Simulation summary

r²SCAN predicts that V₂Mn₃Al (#65) (-0.8% uniaxial deformation along [100]) (remark: doubtful) has a lattice constant a of 4.211 Å, a lattice constant b of 12.73 Å, a lattice constant c of 3.043 Å, a density of 5.980 g/cm³, a mean distance to the nearest neighbour of 2.583 Å and a shortest distance from Mn to its first shell of neighbours of 2.568 Å.